Computed values

[rev-vdW-DF2] RhCl₂ on the Al/Rh-terminated (110) surface of RhAl at an initial I coverage of 4.9 atoms nm⁻², 1.01 nm² cell: shortest bond from adsorbate Rh to surface Al = 2.49 Å, shortest bond from adsorbate Rh to surface Rh = 2.93 Å, shortest bond from adsorbate Cl to surface Al = 2.33 Å, shortest bond from adsorbate Cl to surface Rh = 2.51 Å, longest Rh-Cl bond length within the adsorbate = 2.36 Å